First-principles data

B3LYP-D4/C-PCM with 12 explicit outer waters gives the [Ti(C2O4)(H2O)4]⁺ cation in water (octahedral, doublet, ligand bound by 2 carboxyl O; ligand, in any protonation state: oxalate) a mean coordination bond length ⟨Ti–O(carboxyl)⟩ of 2.048 Å, a mean titanium–oxygen distance for inner-sphere water ligands of 2.070 Å, a total number of HBs donated to the outer solvating waters of 8 and a no. of H-bonds accepted from outer H₂O of 4.